DFT results

DFT-LDA gives RePt2SSe5 [P3m1, #156] a calculated band gap of 0.00 eV.
HSE predicts that GaAlNSb [Cm, #8] (Cm configuration, 50% heteroatomic pairs) (remark: doubtful: a label or description may not fit the structure that was computed) has a calculated band gap of 0.00 eV.
vdW-DF-C09 predicts that Mg6NAsBi2 [Fm-3m, #225] has a calculated band gap of 0.26 eV.
GGA-PBEsol gives the magnesium gallium oxide MgGa2O4 [Pnma, #62] (under +2.25% shear between [100] and [010]) a calculated band gap of 2.96 eV.
GGA-PBEsol gives ilmenite CdSnO3 [R-3, #148] (-2% strain applied along the [11-20] axis) a calculated band gap of 1.11 eV. As measured, unstrained CdSnO3 (ilmenite, R-3) has a band gap of 3.07 eV.
HSE predicts that the Ti-Mo compound Ti3Mo5 [P4/mmm, #123] (+2.4% (110) biaxial strain, out-of-plane dimension fixed) has a calculated band gap of 0.00 eV.
MGGAC predicts that BaTaNO2 [Imma, #74] has a calculated band gap of 0.94 eV. Experimentally, BaTaNO2 (perovskite, Pm-3m) has an optical gap of 1.9 eV (powder, from absorption onset wavelength, diffuse reflectance).
HSE predicts that Sc4AsSe4 [C2/m, #12] (constrained to the Sc4AsTe4 lattice) has a calculated band gap of 0.00 eV.